Computed values

orthorhombic SrCaMnSe₃ in Cmcm, #63 was studied in r2SCAN+rVV10 shifted to the HSE06 gap, where its refractive index extrapolated to infinite wavelength equals 2.31, its ε∞ equals 5.35, its index of refraction at 589 nm equals 2.45, its long-wavelength Δn equals 0.039, its optical birefringence at 589 nm equals 0.056 and its reciprocal dispersive power equals 12.